LiCuS2 in Pnnm
functional: HSE06
theoretical direct band gap: 1.57 eV

ordered Mg0.5Hg0.125Cd0.25Zn0.125Sb2 in I222, temperature: 600, bands: hse06, carriers: holes, doping: 19
functional: perturbation theory (r²SCAN)
ε∞ used in AMSET: 16.4

CoGe in P-62m
functional: r2SCAN
shear modulus of elasticity: 100 GPa
Young modulus: 252 GPa

V2Mo3O14 in Pna21
functional: r²SCAN+U
theoretical direct band gap: 1.91 eV

Y2Zn17 in R-3m
functional: r2SCAN
ρ(300 K) for 8 nm × 8 nm wire from r2SCAN: 37.4 micro-ohm cm

Li5MgAg5Sb4 in Pm
functional: r2SCAN
theoretical band-gap energy: 0.00 eV

(11-23) CoGa4 surface in R-3m, non-spin-polarized
functional: r2SCAN
specific surface energy: 0.98 J m-2

Zr5ReOs4 in R-3m
functional: r2SCAN
mean linear thermal expansion coefficient at 300 K within the full quasi-harmonic approximation (r2SCAN): 5.7 ppm/K
absolute ratio of negative- to positive-Grüneisen mode contributions to thermal expansion at 300 K, calculated with r²SCAN: 0.00 %